Crystal  Symmetry  System  Functional  Result  experiment
rhombohedral Hf2BCl2  #166  wavelength: 633, thickness: 10  r2SCAN+rVV10, from the optical spectrum  plasma energy of the free electrons 4.01 eV  -
delafossite CuScO2  R-3m  -  r2SCAN+rVV10  density 4.63 g/cm³; energy above competing phases 21 meV/atom; cohesive energy 6.13 eV/atom  -
orthorhombic SiAsH  #36  -  r2SCAN+rVV10  mean electron mass 0.38 electron masses  -
hexagonal CaSb  #194  -  DFT (r2SCAN)  net moment 0.0 μB per atom  -
FeOCl-type ZrNBr  -  -  r2SCAN+D4  lowest optical vibration 51 cm⁻¹; highest vibration at Γ, with the longitudinal shift 703 cm⁻¹; total width of the hyperbolic ranges 341 cm⁻¹  -
rhombohedral Zr3Al2C4  #166  -  r2SCAN+rVV10, for the best-conducting or the mean polarisation  energy of the lowest plasmon for the best-conducting or the mean polarisation 20.40 eV  -
orthorhombic NaYSi2  #38  -  DFT (r2SCAN)  net moment 0.0 μB per atom  -
orthorhombic KBiHgSe3  #63  -  r2SCAN+rVV10  lowest optical vibration at Γ -13 cm⁻¹; highest vibration at Γ, with the longitudinal shift 187 cm⁻¹  -
Sr3NbSb3O  Pnma  -  DFT (r2SCAN)  net moment 0.0 μB per atom  -
tetragonal CsCuMgS2  #119  -  hybrid DFT (HSE06)  calculated band gap 3.2 eV  -
rhombohedral Na3AlF6  #146  -  DFT (r2SCAN)  density 2.93 g/cm³; energy above competing phases 14 meV/atom; cohesive energy 4.60 eV/atom  Na3AlF6 (monoclinic, P21/c): density 2.9 g/cm³ (293 K)
tetragonal LaAuGa  #109  -  PBEsol with the coupling to phonons  Sommerfeld coefficient γ 20.20 mJ/(mol K²)  -
orthorhombic ScSeBr  #63  -  HSE06+D3  volume 27 Å³ per atom  -
cubic Sc3CBi  #221  -  DFT (r2SCAN)  resistivity at 300 K of a square wire 8 nm wide in r2SCAN 51.6 μΩ cm  -
tetragonal InSn2I4Cl  #140  -  DFT (r2SCAN)  mean electron mass 0.62 electron masses  -
C11b MoGe2  -  -  DFT (PBEsol)  net moment 0.0 μB per atom  -